{"formula": "KBaSb", "sg": "F-43m", "case": "Te substituting for Sb, 1 in 8", "xc": "SCAN+rVV10", "remark": "doubtful: the moment doesn't fit the electron count, so bands are partly filled on this k-mesh", "total spin magnetic moment of the cell [μB]": 0.720, "max. atomic spin moment ms [μB]": 0.007}
{"formula": "GeBi2Te4", "sg": "R-3m", "case": "point defect Si_{Te} (3-fold site), 6.25% Si substitution", "xc": "optB88-vdW", "total spin magnetic moment of the cell [μB]": 0.004, "max. atomic spin moment ms [μB]": 0.001}
{"formula": "BaSc2Se4O12", "sg": "P-1", "case": "point defect Bi_{Se} (site 2 of 2), 1 out of 8", "xc": "vdW-DF2", "total spin magnetic moment of the cell [μB]": 1.001, "max. atomic spin moment ms [μB]": 0.244}
{"formula": "MgZn3O4", "sg": "Cmcm", "case": "neutral point defect V_{Zn} (site 1 of 2), 32-atom supercell", "xc": "r2SCAN+D4", "total spin magnetic moment of the cell [μB]": 2, "max. atomic spin moment ms [μB]": 0.351}
{"formula": "Sr2SnO4", "sg": "P42/ncm", "case": "Ru substituting for Sr, 1 in 8", "xc": "PBEsol+SOC", "total spin magnetic moment of the cell [μB]": 4.001, "max. atomic spin moment ms [μB]": 2.972, "maximum absolute local orbital moment [μB]": 0.095}
{"formula": "KAg2AlF6", "sg": "R-3", "case": "point defect Pb_{Al}, 1 out of 4", "xc": "r2SCAN+rVV10", "total spin magnetic moment of the cell [μB]": 1, "max. atomic spin moment ms [μB]": 0.170}
{"formula": "lithium titanium pyrophosphate (LiTiP2O7)", "sg": "P2_1", "case": "neutral point defect V_{Ti}, 44-atom supercell", "xc": "MS-PBEl", "total spin magnetic moment of the cell [μB]": 0.000, "max. atomic spin moment ms [μB]": 0.000}
{"formula": "β′-molybdenum trioxide", "case": "point defect Ru_{Mo} (site 2 of 2), 1 out of 8", "xc": "MS1", "total spin magnetic moment of the cell [μB]": 2, "max. atomic spin moment ms [μB]": 1.047}
{"formula": "Ge4SSe3", "case": "point defect In_{Ge} (site 1 of 3) in a sheet, 1 out of 16", "xc": "r2SCAN", "remark": "doubtful", "total spin magnetic moment of the cell [μB]": 0.500, "max. atomic spin moment ms [μB]": 0.117}
{"formula": "In3Al5P8", "sg": "R3m", "case": "neutral point defect Al_{i}, 48-atom supercell", "xc": "r2SCAN", "remark": "doubtful", "total spin magnetic moment of the cell [μB]": 0.086, "max. atomic spin moment ms [μB]": 0.003}
{"formula": "CdSnGe2O7", "sg": "Imma", "case": "point defect Cu_{Cd}, 1 out of 4", "xc": "HSE06", "total spin magnetic moment of the cell [μB]": 1, "max. atomic spin moment ms [μB]": 0.793}
{"formula": "CZTS (Cu2ZnSnS4)", "sg": "I-4", "case": "point defect Ni_{Sn}, 1 out of 5", "xc": "PBEsol+SOC", "total spin magnetic moment of the cell [μB]": 1.97, "max. atomic spin moment ms [μB]": 0.969, "maximum absolute local orbital moment [μB]": 0.086}
{"formula": "tetragonal strontium hafnate", "case": "point defect Ta_{Hf}, 12.5% Ta substitution", "xc": "r2SCAN+rVV10", "remark": "doubtful: the moment doesn't fit the electron count, so bands are partly filled on this k-mesh", "total spin magnetic moment of the cell [μB]": 0.556, "max. atomic spin moment ms [μB]": 0.262}
{"formula": "delafossite CuGaO2", "sg": "R-3m", "case": "Re substituting for Ga, 25% Re", "xc": "r2SCAN+D3(BJ)-ATM", "remark": "doubtful: the moment doesn't fit the electron count, so bands are partly filled on this k-mesh", "total spin magnetic moment of the cell [μB]": 2.139, "max. atomic spin moment ms [μB]": 1.321}
{"formula": "In3Al2P4Sb", "sg": "Cm", "case": "neutral point defect V_{In} (site 3 of 3), 30-atom supercell", "xc": "WC", "remark": "doubtful", "total spin magnetic moment of the cell [μB]": 0.999}
{"formula": "wurtzite ZnO", "sg": "P63mc", "case": "Pt substituting for Zn, 1 in 18", "xc": "N12", "total spin magnetic moment of the cell [μB]": 2, "max. atomic spin moment ms [μB]": 1.152}
{"formula": "rosiaite-type manganese antimonate", "case": "neutral point defect Mn_{Sb}, 27-atom supercell", "xc": "PBEsol", "total spin magnetic moment of the cell [μB]": 17, "max. atomic spin moment ms [μB]": 4.109}
{"formula": "Tl2MnSnTe4", "sg": "I-42m", "case": "neutral Te-on-Sn antisite, 32-atom cell", "xc": "N12", "remark": "not the ground state", "total spin magnetic moment of the cell [μB]": 20, "max. atomic spin moment ms [μB]": 4.095}
{"formula": "SnGeSi4N8", "sg": "I-4", "case": "neutral Si-on-N antisite (next to 2 Si), 28-atom cell", "xc": "r2SCAN+rVV10", "total spin magnetic moment of the cell [μB]": 1, "max. atomic spin moment ms [μB]": 0.195}
{"formula": "Rb2TeO2F4", "sg": "I4/m", "case": "neutral point defect V_{Rb}, 36-atom supercell", "xc": "HISS", "total spin magnetic moment of the cell [μB]": 1}
{"formula": "cubic pyrochlore calcium pyrotantalate", "case": "point defect Re_{Ca}, 1 out of 8", "xc": "r2SCAN", "total spin magnetic moment of the cell [μB]": 5, "max. atomic spin moment ms [μB]": 2.699}
{"formula": "Cd8S5SeTe2", "sg": "Pmm2", "case": "point defect P_{Te}, 1 out of 4", "xc": "PBEsol", "remark": "doubtful: the moment doesn't fit the electron count, so bands are partly filled on this k-mesh", "total spin magnetic moment of the cell [μB]": 0.667, "max. atomic spin moment ms [μB]": 0.170}
{"formula": "K2B2Se7", "sg": "P-1", "case": "neutral B vacancy, 44-atom cell", "xc": "PBEsol", "total spin magnetic moment of the cell [μB]": 1, "max. atomic spin moment ms [μB]": 0.255}
{"formula": "Pt3Se4Te2", "case": "vanadium dopant on a Pt site (next to 3 Se and 3 Te) in a sheet, 1 out of 9", "xc": "PBEsol", "total spin magnetic moment of the cell [μB]": 1, "max. atomic spin moment ms [μB]": 1.086}